crystal & space group & case & functional & remark & highest optical phonon frequency at Γ [cm-1] & experiment \\
\hline
CuPt-ordered Ga2PAs & R3m, No. 160 & +1.5% biaxial strain in the (11-20) plane & GFN1-xTB (tight binding) & without LO-TO splitting & 288 & - \\
β-tin Si & I4_1/amd, No. 141 & +1% biaxial strain in the (001) plane & PBEsol & without LO-TO splitting & 323 & unstrained Si (Fd-3m): highest zone-centre phonon 520 cm⁻¹ (Raman scattering) \\
Zn2SSe & P3m1, No. 156 & -0.75% uniaxial strain along [11-20] & Stillinger-Weber (force field) & without LO-TO splitting & 447 & - \\
LiCaCuAl & F-43m, No. 216 & - & SevenNet-l3i5 (machine-learned potential) & without LO-TO splitting & 323 & - \\
AuCu3-type YIn3 & Pm-3m & - & PBEsol & without LO-TO splitting & 166 & - \\
AgAl & P-6m2, No. 187 & +2.4% biaxial strain in the (0001) plane, other dimensions held & PBE & without LO-TO splitting & 230 & - \\
Ir2Au2Ga3Sn3 & Pm & - & PET-MAD-S 1.6 (machine-learned potential) & without LO-TO splitting & 282 & - \\
Ge3Si5 & Cmm2, No. 35 & - & CHGNet 0.3.0 (machine-learned potential) & without LO-TO splitting & 377 & - \\
In3Ga2Sb4As & R3m & - & MACE-MPA-0 (machine-learned potential) & without LO-TO splitting & 223 & - \\
rock-salt ZrC & Fm-3m & - & PBE & without LO-TO splitting & 420 & zone-centre TO phonon 13 THz (zone-centre optical mode, TO and LO not distinguished) \\
HgZnSTe & P3m1, No. 156 & at 6 GPa & PBEsol & without LO-TO splitting & 295 & - \\
InGaAl2P4 & P-4m2, No. 115 & - & GFN1-xTB (tight binding) & without LO-TO splitting & 399 & - \\